We ran PBEsol on rescaled r2SCAN geometries on cleavage through a sheet of Mg on Rh sites in the (111) plane of Rh in Fm-3m (4.0 Mg per nm² or 1 per 4 primitive cells of the plane, neutral cell, cut between atomic planes 2.19 Å apart) (remark: not checked against measurements; may be of another magnetic state) and found that its rigid ΔW_sep per Mg atom (doped minus pure crystal) is -0.38 eV, its maximum traction under rigid separation (estimated at the r2SCAN peak-traction opening) is 34.7 GPa and its relative change in maximum cleavage stress with respect to the pristine crystal, estimated at the separation where the r²SCAN traction peaks is -8.4 %. We ran r2SCAN+rVV10 on r2SCAN geometries on (111) cleavage with Mg replacing Si atoms at the fracture plane in cubic silicon in Fd-3m, #227 (1.95 Mg atoms/nm² (1 per 4 primitive surface cells), charge-neutral supercell, cleaved between atomic layers 2.36 Å apart) (remark: not checked against measurements) and found that its rigid ΔW_sep per Mg atom (doped minus pure crystal) is -1.46 eV, its maximum traction under rigid separation (estimated at the r2SCAN peak-traction opening) is 19.7 GPa and its relative change in maximum cleavage stress with respect to the pristine crystal, estimated at the separation where the r²SCAN traction peaks is -13.2 %. When (10-10) cleavage with Mg replacing Al atoms at the fracture plane in hexagonal aluminum nitride in P6_3mc, #186 (wurtzite, 1.62 Mg atoms/nm² (1 per 4 primitive surface cells), charge-neutral supercell, cleaved across an interlayer spacing of 1.79 Å, both faces terminated by Al and N) is calculated with PBEsol on rescaled r2SCAN geometries (remark: not checked against measurements), the rigid ΔW_sep per Mg atom (doped minus pure crystal) is -1.56 eV, the maximum traction under rigid separation (estimated at the r2SCAN peak-traction opening) is 39.4 GPa and the relative change in maximum cleavage stress with respect to the pristine crystal, estimated at the separation where the r²SCAN traction peaks is -6.5 %. We ran PBEsol on rescaled r2SCAN geometries on (111) cleavage with Mg replacing Al atoms at the fracture plane in cubic aluminum in Fm-3m, #225 (3.63 Mg atoms/nm² (1 per 4 primitive surface cells), charge-neutral supercell, cleaved between atomic layers 2.30 Å apart) (remark: not checked against measurements) and found that its rigid ΔW_sep per Mg atom (doped minus pure crystal) is -0.23 eV, its maximum traction under rigid separation (estimated at the r2SCAN peak-traction opening) is 11.4 GPa and its relative change in maximum cleavage stress with respect to the pristine crystal, estimated at the separation where the r²SCAN traction peaks is -6.4 %. We ran RPBE on rescaled r2SCAN geometries on (111) cleavage with Mg replacing Cu atoms at the fracture plane in cubic copper in Fm-3m, #225 (4.52 Mg atoms/nm² (1 per 4 primitive surface cells), charge-neutral supercell, cleaved between atomic layers 2.06 Å apart) (remark: not checked against measurements) and found that its rigid ΔW_sep per Mg atom (doped minus pure crystal) is -0.17 eV, its maximum traction under rigid separation (estimated at the r2SCAN peak-traction opening) is 16.0 GPa and its relative change in maximum cleavage stress with respect to the pristine crystal, estimated at the separation where the r²SCAN traction peaks is -7.8 %.